Simulation summary

formula & symmetry & system & method & result \\
\hline
Nb$_5$Te$_2$ & I4/mmm, #139 & - & r2SCAN+D3(BJ) & lattice constant a 3.440 Å; lattice constant c 24.61 Å; density 8.207 g/cm³; mean distance to the nearest neighbour 2.866 Å; shortest distance from Te to its first shell of neighbours 2.850 Å; longest distance from Te to its first shell of neighbours 3.440 Å \\
Ti$_6$In$_2$N & P$\bar{3}$m1, #164 & - & r²SCAN & calculated band gap 0.0 eV \\
Mn$_2$NiPdAl$_4$ & Pmmm, #47 & under biaxial strain of +3% in the (001) plane & GGA-PBEsol & density of states within about 0.4 eV of the Fermi level 0.519 states/eV per atom; spin polarisation near the Fermi level -24.76 %; largest spin moment on one atom 2.237 μB; energy relative to the unstrained cell 16.14 meV/atom; mean in-plane stress, positive in tension 6.708 GPa \\
MgCo$_6$GaC$_2$ & Fm$\bar{3}$m, #225 & uniaxial [111] strain of -3% & PET-OMat-S (machine-learned potential) & volume 10 Å³/atom \\